W(001)/o-Hf0.5Zr0.5O2/W(001) heterostructure with excess O at an areal density of 6.0 nm⁻², O atom (bonded to 1 W at 1.92 Å and 2 Zr at 2.09 Å; 1.7 Å into the orthorhombic Hf0.5Zr0.5O2 from the electrode's outer plane that the polarization points towards) in a stack by PBEsol ΔSCF on r²SCAN geometries (remark: atoms' shifts narrowly missed their lab check; one small model of the interface; the stack has a lower, rebuilt form; the shift's zero is unsure by a few tenths of an eV) => O 1s photoelectron peak shift in binding energy, zeroed at the mean line 3 to 5.5 Å into the orthorhombic Hf0.5Zr0.5O2 from the metal -0.29 eV, initial-state part of the O 1s shift (relative to the mean line 3 to 5.5 Å from the metal in the orthorhombic Hf0.5Zr0.5O2) 0.17 eV, final-state (screening) part of the O 1s shift (relative to the mean line 3 to 5.5 Å from the metal in the orthorhombic Hf0.5Zr0.5O2) -0.46 eV